Calculated properties

When Al4Fe5Si in P4/mmm is calculated with r2SCAN, the DOS at the Fermi level is 0.39 per eV per atom.
When electrons in TaVO5 in P21/c is calculated with HSE06, the max. power factor/τ (T = 300 K) is 4.7 ×10¹⁰ W/(m K² s).
When a-AlO0.6N0.6 on 1L MoS2 is calculated with r2SCAN with hybrid band edges (remark: a learned potential made the glass; this method failed its lab check), the hole barrier from MoS2 into AlO0.6N0.6 is 1.121 eV.
When the point defect Bi_{Ba} in BiBaSbO6 in P-31c (reservoirs: phases into which the host would decompose) is calculated with r2SCAN with HSE06 band edges (remark: further charges may be stable), the formation energy E_f of the defect with charge +1 for a Fermi level at the top of the valence band is -0.63 eV.
When OsGd3O7 in Amm2 is calculated with r2SCAN, the osmium electric field gradient (Vzz) is 11.7 ×10²¹ V/m², the quadrupole asymmetry parameter for osmium is 0.60, the Os quadrupolar coupling constant CQ (absolute value) is 244 MHz and the highest nuclear quadrupole resonance frequency of osmium is 129 MHz.
When interstitial Cu in Sr4Cu2O7 in P21/c (in equilibrium with the phases into which the crystal would decompose) is calculated with r2SCAN with HSE06 band edges (remark: further charges may be stable), the formation energy E_f of the defect with charge +3 for a Fermi level at the top of the valence band is 0.33 eV and the formation energy E_f of the defect with charge +2 for a Fermi level at the top of the valence band is 0.82 eV.
We ran r2SCAN+rVV10 with HSE06 band edges on Fm-3m PbTe(110) on Pm-3m CsCl(110) (remark: this method missed its lab check) and found that its electron barrier from CsCl into PbTe is -3.80 eV.
When Au2Pd2Sr3Ge4 in Immm is calculated with r2SCAN, the gold electric field gradient (Vzz) is 2.26 ×10²¹ V/m² and the quadrupole asymmetry parameter for gold is 0.91.
When the 193Ir Mössbauer effect in IrSnSrO6 in P-31c is calculated with r2SCAN, the Ir Mössbauer ΔEQ is 0.34 mm/s, the iridium electric field gradient (Vzz) is 2.16 ×10²¹ V/m² and the quadrupole asymmetry parameter for iridium is 0.37.
When W on Ta's site in Ba5Ta4O15 in P-3m1 (site 2c at 0 0 0.31, in the growth that favours it most) is calculated with r2SCAN with HSE06 band edges (remark: further charges may be stable), the formation energy E_f of the defect with charge +1 for a Fermi level at the top of the valence band is -3.49 eV and the formation energy E_f of the defect with charge 0 for a Fermi level at the top of the valence band is 0.25 eV.
We ran r2SCAN with HSE06 band edges on the point defect W_{i} in WY6O12 in R-3 (remark: further charges may be stable) and found that its ε(+6/+4) − Ev is 1.97 eV, its Ec − ε(+6/+4) is 2.56 eV, its ε(+4/+3) − Ev is 2.97 eV, its Ec − ε(+4/+3) is 1.57 eV, its ε(+3/+2) − Ev is 3.20 eV and its Ec − ε(+3/+2) is 1.33 eV.
When V2RuBaO8 in C2/m is calculated with r2SCAN, the ΔHf is -2.4 eV per atom.
When the 193Ir Mössbauer spectrum of Ca4IrGa3 in Pmm2 is calculated with r2SCAN, the Ir Mössbauer ΔEQ is -2.77 mm/s, the iridium electric field gradient (Vzz) is -16.1 ×10²¹ V/m² and the quadrupole asymmetry parameter for iridium is 0.87.
When Al3Mn2Ti3 in Immm is calculated with r2SCAN+SOC, the MCA constant is 0.058 MJ/m³ and the magnetocrystalline energy is 0.022 meV per magnetic atom.
When RhBa in R-3m is calculated with r2SCAN+SOC, the MCA constant is 1.70 MJ/m³ and the magnetocrystalline energy is 0.75 meV per magnetic atom.
When the Al0.75Ga0.25As0.25Sb0.75/Al0.25Ga0.75As0.375Sb0.625 heterojunction on InP(110) is calculated with HSE06+SOC, the electron barrier from Al0.75Ga0.25As0.25Sb0.75 into Al0.25Ga0.75As0.375Sb0.625 is 0.041 eV and the computed band gap of Al0.25Ga0.75As0.375Sb0.625 is 1.047 eV.
When As on N's site in h-BN in P63/mmc is calculated with DD-RSH-CAM (remark: further charges may be stable), the ε(+2/+1) − Ev is 0.46 eV.
We ran HSE06 on Sr4PSe2 in Cmcm and found that its computed smallest direct band-gap energy Eg,dir is 0.64 eV.
We ran r2SCAN+rVV10 with HSE06 band edges on GeTe(11-20) (R3m) on AgGaTe2(110) (I-42d) (remark: this method missed its lab check) and found that its hole barrier from GeTe into AgGaTe2 is 0.62 eV and its electron barrier from AgGaTe2 into GeTe is 0.16 eV.
When NiCo4S8 in F-43m is calculated with r2SCAN+SOC, the MCA constant is -0.046 MJ/m³ and the magnetocrystalline energy is -0.058 meV per magnetic atom.
We ran r2SCAN+rVV10 on CsS(010) (Immm) on Si(111) (Fd-3m) and found that its interfacial work of separation is 0.71 J/m^2 and its interface dipole (ID) is -2.06 eV.
We ran HSE06+SOC on negative charge carriers (e⁻) in 10H-ZnS in P63mc and found that its S at carrier concentration 1e+18 cm⁻³ and T = 300 K is -289 uV/K and its S at carrier concentration 1e+19 cm⁻³ and T = 300 K is -116 uV/K.
When MnAuZn2 in I4/mmm is calculated with r2SCAN, the Au quadrupolar coupling constant CQ (absolute value) is 113 MHz and the highest nuclear quadrupole resonance frequency of gold is 56.5 MHz.
We ran r2SCAN on the 193Ir Mössbauer spectrum of NiIrAs6 in C2/m and found that its Ir Mössbauer ΔEQ is -0.53 mm/s, its iridium electric field gradient (Vzz) is -3.19 ×10²¹ V/m² and its quadrupole asymmetry parameter for iridium is 0.71.